H2O adsorbed on a full inhibitor layer of aniline (bound by aniline + OH* → C6H6N* + H2O; 4.2 per nm²) on amorphous HfO2 with 6.7 OH/nm² (slab cell with a surface area of 1.19 nm²) was studied in r2SCAN+rVV10 (remark: one patch of a glass that a learned potential made), where its harmonic adsorption entropy at 250 °C and 1 bar equals -148 J/(mol K).